Crystal; Symmetry; System; Theory; Remark; Result
CuZn2Zr; F-43m; in the unit cell of ZrAuZn2; DFT-r2SCAN; doubtful; electron-phonon coupling constant λ 0.591
Mo3Rh5; Amm2; -; DFT-r2SCAN; -; "electron-phonon coupling constant λ 0.539; electron MFP at 300 K 4.339 nm"